First-principles data

PBEsol run on ScMnH5 in C2/c finished: avg. NN distance at the H site (2 neighbors) = 1.735 angstrom